r²SCAN+rVV10 predicts that AlP3O6F6 in R-3c, No. 167 has an E_f of -2.82 eV atom⁻¹.
r²SCAN+U predicts that LiMn2O3 in P-1, No. 2 has an E_f of -2.10 eV atom⁻¹.
r²SCAN+rVV10 gives ZnGaPO in P21/c, No. 14 an E_f of -1.03 eV atom⁻¹.
PBEsol gives VCoAu in P4/nmm, No. 129 an E_f of -0.08 eV atom⁻¹.